Simulation summary

Al2S3 in C2/m, monoclinic; DFT (PBEsol); structural energy difference relative to the I41md form -23.28 meV per atom